Simulation summary

compound, symmetry, system, functional, result
monoclinic HfO2, P2_1/c, nearest-neighbor C_O–In_Hf pair, r2SCAN, metastable (+4/+3) charge transition level above the VBM 1.03 eV; metastable (+1/0) charge transition level above the VBM 2.36 eV; metastable acceptor ionization energy (0/-1) 2.50 eV; metastable (-1/-2) charge transition level above the VBM 2.42 eV; metastable (-2/-3) charge transition level above the VBM 2.54 eV
monoclinic ZrO2, P2_1/c, nearest-neighbor C_O–Ge_Zr pair, r2SCAN, metastable (+5/+4) charge transition level above the VBM -0.21 eV; metastable (+4/+3) charge transition level above the VBM 1.94 eV; metastable (+3/+2) charge transition level above the VBM 1.58 eV; metastable (+2/+1) charge transition level above the VBM 2.73 eV; metastable (+1/0) charge transition level above the VBM 2.51 eV; metastable acceptor ionization energy (0/-1) 2.51 eV